triclinic ordered Ta0.5Nb3.5Al0.5Ga0.5Ge (P1) | DFT-HSE06 | average DOS within approximately ±0.4 eV of the Fermi level 0.522 states/eV per atom | ΔH_mix relative to Ta8AlGaGe2 (P422) and Nb8AlGaGe2 (P422) -1.112 meV atom⁻¹
cubic Sc3SiC (Pm-3m) | DFT-HSE06 | average DOS within approximately ±0.4 eV of the Fermi level 0.369 states/eV per atom